Simulation summary

1. CH2NH(ads) → CH2N(ads) + H(ads) on CoSi2(110) with mixed Co/Si termination: harmonic transition-state theory on RPBE//rev-vdW-DF2 log10(k_f/s⁻¹) at 200 °C -0.6, log10(k_f/s⁻¹) at 300 °C 1.8, log10(k_f/s⁻¹) at 400 °C 3.4, log10(k_rev/s⁻¹) at 300 °C, per site at unit coverages 4.2, log10 of the reactive sticking probability at 300 °C -4.5
2. elementary step OH* → H* + O* on C/Rh(211) (C precoverage 7.5 nm⁻²), surface cell area 1.07 nm²: harmonic transition-state theory on rev-vdW-DF2 (remark: this method missed its lab check on clean surfaces' barriers; the surface itself rearranges; the search may have missed a lower arrangement of the layer; may include a further rebuilding of the surface) log10(k_f/s⁻¹) at 200 °C 1.4, log10(k_f/s⁻¹) at 300 °C 3.4, log10(k_f/s⁻¹) at 400 °C 4.8, log10(k_rev/s⁻¹) at 300 °C, per site at unit coverages 3.6
3. the reaction Zr(Cp)* → Zr(cyclo[CCHCHCHCH])* + H* on Al-terminated D023-ZrAl3(110): harmonic transition-state theory on RPBE//rev-vdW-DF2 log10(k_f/s⁻¹) at 200 °C -7.0, log10(k_f/s⁻¹) at 300 °C -3.6, log10(k_f/s⁻¹) at 400 °C -1.2, log10(k_rev/s⁻¹) at 300 °C, per site at unit coverages 2.7
4. Si3H8* scission to SiH3SiH2SiH2* + H* on Si-terminated PtSi (011) (axis convention b < a < c) precovered by 15.8 Si nm⁻², surface cell area 1.58 nm²: harmonic transition-state theory on r2SCAN+rVV10//rev-vdW-DF2 (remark: the same calculation in rev-vdW-DF2 missed its lab check on clean surfaces' barriers; the search may have missed a lower arrangement of the layer) log10(k_f/s⁻¹) at 200 °C 4.4, log10(k_f/s⁻¹) at 300 °C 5.6, log10(k_f/s⁻¹) at 400 °C 6.5, log10 of the reactive sticking probability at 300 °C -6.4
5. reaction HCl* + O* → OH* + Cl* on Ru(0001) precovered with 9.8 O per nm², surface cell area 1.02 nm²: harmonic transition-state theory on optB88-vdW//rev-vdW-DF2 (remark: the same calculation in rev-vdW-DF2 missed its lab check on clean surfaces' barriers) log10 of the forward rate constant in site⁻¹ s⁻¹ at 200 °C and unit coverages 12.0, log10 of the forward rate constant in site⁻¹ s⁻¹ at 300 °C and unit coverages 12.1, log10 of the forward rate constant in site⁻¹ s⁻¹ at 400 °C and unit coverages 12.3, log10(k_rev/s⁻¹) at 300 °C, per site at unit coverages 7.2
6. O-transfer step from adsorbed CCCHCHO to the Ir(100) surface, CCCHCHO* → CHCHCC* + O*: harmonic transition-state theory on r2SCAN+rVV10//rev-vdW-DF2 (remark: the same calculation in rev-vdW-DF2 missed its lab check on barriers) log10(k_f/s⁻¹) at 200 °C 3.8, log10(k_f/s⁻¹) at 300 °C 5.4, log10(k_f/s⁻¹) at 400 °C 6.5, log10(k_rev/s⁻¹) at 300 °C, per site at unit coverages 2.0
7. dissociation of adsorbed CH3CH2CHC into adsorbed CH3CHCHC and H on Si/Ti-terminated C54 TiSi2(131) (a < b < c setting): harmonic transition-state theory on r2SCAN+rVV10//rev-vdW-DF2 (remark: the same calculation in rev-vdW-DF2 missed its lab check on barriers) log10(k_f/s⁻¹) at 200 °C 10.1, log10(k_f/s⁻¹) at 300 °C 10.7, log10(k_f/s⁻¹) at 400 °C 11.1, log10(k_rev/s⁻¹) at 300 °C, per site at unit coverages 10.5
8. the reaction Al(N(CH3)2)(EtCp)* → Al(N(CH3)2)* + (EtCp)* on Al/Ir-terminated IrAl(110): harmonic transition-state theory on optB88-vdW//rev-vdW-DF2 (remark: the same calculation in rev-vdW-DF2 missed its lab check on barriers; an adsorbate's ring lies on the surface, and has nearly left its metal) log10(k_f/s⁻¹) at 200 °C 9.7, log10(k_f/s⁻¹) at 300 °C 10.4, log10(k_f/s⁻¹) at 400 °C 10.8
9. reaction HI* → H* + I* on Mo(110) precovered with 2.3 (Cp) per nm², surface cell area 1.75 nm²: harmonic transition-state theory on rev-vdW-DF2 (remark: this method missed its lab check on clean surfaces' barriers; the saddle is mainly another motion than the bond's breaking) log10(k_f/s⁻¹) at 200 °C 12.5, log10(k_f/s⁻¹) at 300 °C 12.6, log10(k_f/s⁻¹) at 400 °C 12.7, log10(k_rev/s⁻¹) at 300 °C, per site at unit coverages -8.8
10. reaction H2* → 2 H* on Al/Cu-terminated η2-CuAl(001) (axes b < c < a): harmonic transition-state theory on r2SCAN+rVV10//rev-vdW-DF2 (remark: the same calculation in rev-vdW-DF2 missed its lab check on barriers) log10(k_f/s⁻¹) at 200 °C 4.6, log10(k_f/s⁻¹) at 300 °C 5.6, log10(k_f/s⁻¹) at 400 °C 6.2, log10(k_rev/s⁻¹) at 300 °C, per site at unit coverages 5.0, log10 of the reactive sticking probability at 300 °C -6.4
11. the reaction CH3N(CH3)CH2CHNCH* → N(CH3)2* + CH2CHNCH* on Al-terminated NiAl(100): harmonic transition-state theory on optB88-vdW//rev-vdW-DF2 (remark: the same calculation in rev-vdW-DF2 missed its lab check on barriers) log10(k_f/s⁻¹) at 200 °C 6.8, log10(k_f/s⁻¹) at 300 °C 8.0, log10(k_f/s⁻¹) at 400 °C 8.9, log10(k_rev/s⁻¹) at 300 °C, per site at unit coverages 0.8
12. the reaction RuCl2(CO)3* → RuCl(CO)3* + Cl* on Al-terminated RuAl(100) precovered with 13.0 H per nm², 1.07 nm² cell: harmonic transition-state theory on r2SCAN+rVV10//rev-vdW-DF2 (remark: the same calculation in rev-vdW-DF2 missed its lab check on clean surfaces' barriers; the layer rearranges into a higher form than its reference, and a lower one may exist; it may split as it lands; may be too fast, as any rise to the separated fragments isn't counted) log10(k_f/s⁻¹) at 200 °C 7.8, log10(k_f/s⁻¹) at 300 °C 8.7, log10(k_f/s⁻¹) at 400 °C 9.2
13. reaction Si3H8* → SiH3SiH2* + SiH3* on Ru/Si-terminated CsCl-type RuSi(110) precovered with 14.4 Si per nm², surface cell area 0.97 nm²: harmonic transition-state theory on rev-vdW-DF2 (remark: this method missed its lab check on clean surfaces' barriers) log10(k_f/s⁻¹) at 200 °C 0.5, log10(k_f/s⁻¹) at 300 °C 2.5, log10(k_f/s⁻¹) at 400 °C 3.9, log10 of the reactive sticking probability at 300 °C -9.8
14. the reaction Cu(dmap)2* → Cu(CH3N(CH3)CH2C(CH3)O)(dmap)* + H* on Al-terminated θ-CuAl2(001) precovered with 2.7 C2H5 per nm², 1.83 nm² cell, dmap: 1-dimethylamino-2-propoxide: harmonic transition-state theory on optB88-vdW//rev-vdW-DF2 (remark: the same calculation in rev-vdW-DF2 missed its lab check on clean surfaces' barriers; the surface itself rearranges; an adsorbed state may be short-lived; may be too fast, as any rise to the separated fragments isn't counted; further bonds break past the saddle) log10(k_f/s⁻¹) at 200 °C -0.9, log10(k_f/s⁻¹) at 300 °C 1.7, log10(k_f/s⁻¹) at 400 °C 3.5
15. the reaction Ti(CH3CH(CH3)O)* → Ti(CH3CH(CH2)O)* + H* on Si/Ti-terminated Ti5Si3(0001): harmonic transition-state theory on r2SCAN+rVV10//rev-vdW-DF2 (remark: the same calculation in rev-vdW-DF2 missed its lab check on barriers; run without spin, with rev-vdW-DF2's change with spin added; the program warned about an electronic state) log10(k_f/s⁻¹) at 200 °C 7.5, log10(k_f/s⁻¹) at 300 °C 8.3, log10(k_f/s⁻¹) at 400 °C 9.0, log10(k_rev/s⁻¹) at 300 °C, per site at unit coverages -5.8
16. reaction AlH(iPr-amd)* → Al(iPr-amd)* + H* on Co(0001), iPr-amd: N,N'-diisopropylacetamidinate: harmonic transition-state theory on r2SCAN+rVV10//rev-vdW-DF2 (remark: the same calculation in rev-vdW-DF2 missed its lab check on barriers; its magnetic state may differ from rev-vdW-DF2's) log10(k_f/s⁻¹) at 200 °C 8.5, log10(k_f/s⁻¹) at 300 °C 9.3, log10(k_f/s⁻¹) at 400 °C 9.8
17. CH3F(ads) → CH3(ads) + F(ads) on HfN(100) with mixed Hf/N termination: harmonic transition-state theory on RPBE//rev-vdW-DF2 (remark: a structure isn't fully relaxed) log10(k_f/s⁻¹) at 200 °C 10.8, log10(k_f/s⁻¹) at 300 °C 11.3, log10(k_f/s⁻¹) at 400 °C 11.6, log10(k_rev/s⁻¹) at 300 °C, per site at unit coverages -18.8, log10 of the reactive sticking probability at 300 °C -4.0
18. CH3CHCH2N(CH3)CH3* dissociation to CH3N(CH3)CH2CHCH2* and H* on NiSi(010) with mixed Ni/Si termination (indexed with b < a < c): harmonic transition-state theory on optB88-vdW//rev-vdW-DF2 (remark: the same calculation in rev-vdW-DF2 missed its lab check on barriers) log10(k_f/s⁻¹) at 200 °C -2.6, log10(k_f/s⁻¹) at 300 °C 0.1, log10(k_f/s⁻¹) at 400 °C 2.0, log10(k_rev/s⁻¹) at 300 °C, per site at unit coverages -3.0
19. SiH3Cl* → SiH3* + Cl* step on a CoSi(100) slab with Co/Si termination and 1.3 iPr-amd per nm² already adsorbed, 1.56 nm² cell, iPr-amd: N,N'-diisopropylacetamidinate: harmonic transition-state theory on optB88-vdW//rev-vdW-DF2 (remark: the same calculation in rev-vdW-DF2 missed its lab check on clean surfaces' barriers; it may split as it lands; the barrier may be too high, as the path starts above the reactants' lowest state) log10(k_f/s⁻¹) at 200 °C 6.2, log10(k_f/s⁻¹) at 300 °C 7.4, log10(k_f/s⁻¹) at 400 °C 8.2
20. reaction Mo((CH3)3CN)2(N(CH3)2)2* → Mo((CH3)3CN)2(N(CH3)2)* + N(CH3)2* on Si-terminated Mo3Si(110): harmonic transition-state theory on rev-vdW-DF2 (remark: this method missed its lab check on barriers; the barrier may be far too high, as the path may not begin at the reactant's lowest pose) log10(k_f/s⁻¹) at 200 °C 4.1, log10(k_f/s⁻¹) at 300 °C 5.7, log10(k_f/s⁻¹) at 400 °C 6.9
21. the reaction WBr5* → WBr4* + Br* on Si-terminated tetragonal WSi2(112) precovered with 3.2 N(CH3)2 per nm², 1.24 nm² cell: harmonic transition-state theory on r2SCAN+rVV10//rev-vdW-DF2 (remark: the same calculation in rev-vdW-DF2 missed its lab check on clean surfaces' barriers; the barrier may be too high, as the path starts above the reactants' lowest state; the surface itself rearranges; the layer rearranges into a higher form than its reference, and a lower one may exist; may be too fast, as any rise to the separated fragments isn't counted) log10(k_f/s⁻¹) at 200 °C 6.9, log10(k_f/s⁻¹) at 300 °C 7.9, log10(k_f/s⁻¹) at 400 °C 8.7, decadic logarithm of the reactive sticking coefficient at 300 °C in the absence of blocking by the layer 0.0
22. reaction Ti(N(CH3)2)2Cl2* → Ti(N(CH3)2)2Cl* + Cl* on Al-terminated γ-TiAl(110) precovered with 17.5 Al per nm², surface cell area 1.37 nm²: harmonic transition-state theory on optB88-vdW//rev-vdW-DF2 (remark: the same calculation in rev-vdW-DF2 missed its lab check on clean surfaces' barriers; may be too fast, as any rise to the separated fragments isn't counted) log10(k_f/s⁻¹) at 200 °C 11.0, log10(k_f/s⁻¹) at 300 °C 11.4, log10(k_f/s⁻¹) at 400 °C 11.7, log10 of the reactive sticking probability at 300 °C 0.0
23. surface reaction TaCl5_ad → TaCl4_ad + Cl_ad on Si-terminated TaSi2(10-12) in the presence of 13.8 coadsorbed H per nm², surface cell area 1.53 nm²: harmonic transition-state theory on optB88-vdW//rev-vdW-DF2 (remark: the same calculation in rev-vdW-DF2 missed its lab check on clean surfaces' barriers; the surface itself rearranges; may be too fast, as any rise to the separated fragments isn't counted) log10(k_f/s⁻¹) at 200 °C 1.9, log10(k_f/s⁻¹) at 300 °C 3.6, log10(k_f/s⁻¹) at 400 °C 4.9
24. elementary step cyclo[CH(SiI3)CHCHCHCH]* → (Cp)* + SiI3* on Mo/Si-terminated (110) tetragonal MoSi2: harmonic transition-state theory on r2SCAN+rVV10//rev-vdW-DF2 (remark: the same calculation in rev-vdW-DF2 missed its lab check on barriers; the path may rise further; only an estimate, as no saddle converged) log10(k_f/s⁻¹) at 200 °C 9.2, log10(k_f/s⁻¹) at 300 °C 9.6, log10(k_f/s⁻¹) at 400 °C 9.8, log10(k_rev/s⁻¹) at 300 °C, per site at unit coverages 2.3, log10 of the reactive sticking probability at 300 °C 0.0